- S diffusion along the Σ9 (221)[1-10] symmetric tilt grain boundary in fcc Rh: r2SCAN (remark: this method missed its lab check) segregation energy referenced to the solute's lowest-energy site in bulk Rh (negative values favor segregation) -1.64 eV